First-principles data

Nb4CuSi (100) surface [P4/mcc], Cu termination above Nb
functional: DFT-r2SCAN
vacuum work function: 4.25 eV

SrAl2Si2 [P-3m1], (10-10) surface, ending in half a plane of Sr over AlSi
functional: DFT-r2SCAN
vacuum work function: 2.53 eV